Simulation summary

HSE06 (partly with r²SCAN force constants) + T-matrix and Boltzmann transport run on cubic aluminum arsenide, Pᵢ defect, defect charge -1, carrier-phonon scattering not included (remark: the same calculation in r2SCAN missed its lab check on dopants that give free carriers; the defect's scattering is probably a little low; from a small supercell, whose images affect the defect strongly) finished: threshold defect concentration (lowering the lattice thermal conductivity at 300 K by 10%) = 2.2e+18 cm⁻³, threshold defect concentration (lowering the lattice thermal conductivity at 300 K by 50%) = 2.9e+19 cm⁻³